Computed values

r2SCAN+rVV10 run on SnHgPo [P4/nmm] finished: width of hyperbolic range = 0.00 eV, mean interband ε2 from 800 to 2500 nm = 46